Calculated properties

Calculations on Cu2MnO6S (space group #146) with mBEEF (remark: doubtful: it includes the strain energy of another functional's geometry) yield an energy of formation of -0.94 eV/atom.

With PET-OMat-S (machine-learned potential), we obtain for Co3GeRuSi3 (space group #146) (remark: without LO-TO splitting) a top optical phonon of 402 cm-1.

Calculations on Bi4CaO8Sr (space group #8) with r2SCAN+D3(BJ) (remark: doubtful) yield a hole mass (harmonic mean over directions) of 1.831 m_e.

Calculations on Cd2Hg4S3Se3 (space group #156) (+2.4% (0001) biaxial strain) with PBEsol yield an energy relative to the unstrained cell of 8.540 meV/atom and a mean in-plane stress, positive in tension of 2.106 GPa.

With HSE06, we obtain for Co3SbSn2 (space group #123) (remark: doubtful: it includes the strain energy of another functional's geometry) an energy of formation of 0.23 eV/atom.

With LDA, we obtain for MnNbTa (space group #156) a density of states within about 0.2 eV of the Fermi level of 0.739 states/eV per atom and a mean Fermi velocity of 4.475 10⁵ m/s.

Calculations on Hg2SeTe3Zn2 (space group #8) with r2SCAN yield a volume of 30.4 Å³/atom.

Calculations on CoTeY3 (space group #11) ([010]–[100] shear strain: +3%) with HSE06 (remark: doubtful: the cells may differ in a second way, such as a distortion that only some of them made, so their differences needn't come from the stated change) yield a density of states within about 0.2 eV of the Fermi level of 0.378 states/eV per atom, an energy relative to the unstrained cell of -1.223 meV/atom and a shear stress of 0.524 GPa.

With HSE06+D3, we obtain for F6NO2V (space group #65) a calculated band gap of 5.12 eV.

Calculations on BeMg4Se5 (space group #82) with HSE06 yield a mean electron mass of 0.20 m_e.

With r2SCAN, we obtain for C5HfTa2TiV (space group #6) (biaxially strained by +2.4% in the (001) plane, cell otherwise fixed) a calculated band gap of 0.00 eV.

Calculations on AgCaO2 (space group #123) with BLYP (remark: doubtful: it includes the strain energy of another functional's geometry) yield an energy of formation of -1.62 eV/atom.